Within HSE12, ZnScGaSe$_3$Te (P1) is found to have a calculated minimum vertical band gap of 3.078 eV. Within r2SCAN+rVV10, Si$_2$CN$_4$ (Aea2) (+2.4% axial strain along [100] at fixed cross-section) is found to have a calculated minimum vertical band gap of 4.948 eV.